| Formula | Symmetry | Case | Theory | Remark | Result |
|---|---|---|---|---|---|
| hexagonal TaWSe4 | P-6m2, No. 187 | - | SCAN | doubtful: it includes the strain energy of another functional's geometry | formation energy from the elements -0.66 eV/atom |
| monoclinic NbMoO4 | Cm, No. 8 | - | LDA | - | computed E_g 0.00 eV |
| trigonal WMo2ReS8 | P3m1, No. 156 | +1% biaxial strain in the (0001) plane, other dimensions held | PBE+D3(BJ) | - | average distance from each atom to its closest neighbor 2.405 angstrom; shortest W–X distance (X in the first shell) 2.414 angstrom; longest W–X distance (X = first-shell neighbor) 2.414 angstrom |
| tetragonal ordered Cd0.5Hg0.5Te | P-4m2, No. 115 | - | GGA-PBEsol | - | atomic volume 34.4 Å3/atom |